Calculations on Nb4CuC3Sb [P3m1] with r2SCAN meta-GGA yield a net moment of 0.00 μB per atom.
Calculations on Ta4BSe8 [R3m] with r2SCAN meta-GGA (remark: the magnetic order is undecided) yield a net moment of 0.07 μB per atom.
Calculations on Gd8OsTa7O32 [C2] with r2SCAN meta-GGA (remark: the magnetic order is undecided) yield a net moment of 0.06 μB per atom.
With r2SCAN+rVV10, we obtain for Ga4Al4GeSiSb4Te2 [P222] a net moment of 0.00 μB per atom.
With r2SCAN+rVV10, we obtain for Li2SiSe3 [Cmc21] a net moment of 0.00 μB per atom.
With r2SCAN+rVV10, we obtain for RhAsSe [R3] a net moment of 0.00 μB per atom.
With r2SCAN meta-GGA, we obtain for TaNb5HgBi [Cmcm] a net moment of 0.00 μB per atom.
With r2SCAN meta-GGA, we obtain for AgScSnSe4 [Imma] a net moment of 0.00 μB per atom.
Calculations on NbS2Cl2 [C2/m] with optB86b-vdW yield a net moment of 0.00 μB per atom.
Calculations on CdNiF6 [R-3] with r2SCAN+rVV10 yield a net moment of 0.00 μB per atom.
With r2SCAN meta-GGA, we obtain for Sr2ZrTiN4 [P4mm] a net moment of 0.00 μB per atom.
Calculations on CsNd2CuSe4 [Cmcm] with HSE06 hybrid DFT (remark: 4f moments left out) yield a net moment of 0.00 μB per atom.
Calculations on ZnH(OH) [Pnma] with r2SCAN meta-GGA yield a net moment of 0.00 μB per atom.
With r2SCAN meta-GGA, we obtain for Ti2PdAl8 [P4/mmm] a net moment of 0.00 μB per atom.
With r2SCAN+rVV10, we obtain for BaZn2O3 [Cmc21] a net moment of 0.00 μB per atom.
Calculations on LiZn3InS5 [I-4] with r2SCAN+rVV10 yield a net moment of 0.00 μB per atom.
Calculations on Sb2SeS2 [C2/m] with r2SCAN+rVV10 yield a net moment of 0.00 μB per atom.
Calculations on mercury titanate (HgTiO3) [R-3] with HSE06 hybrid DFT yield a net moment of 0.00 μB per atom.
Calculations on Ag8Au2Te5Br30 [P-1] with r2SCAN meta-GGA yield a net moment of 0.00 μB per atom.
With r2SCAN+rVV10, we obtain for ZnGaGeN3 [Cc] a net moment of 0.00 μB per atom.
With HSEsol, we obtain for Cs15CuPd8I16Cl32 [Cm] a net moment of 0.00 μB per atom.
Calculations on BaCaAgIO6 [Pc] with HSE06 hybrid DFT yield a net moment of 0.00 μB per atom.
Calculations on Nb7S2 [I4/mmm] with r2SCAN+D4 yield a net moment of 0.00 μB per atom.
Calculations on Mg3C4H4Cl6 [P-1] with r2SCAN+rVV10 yield a net moment of 0.00 μB per atom.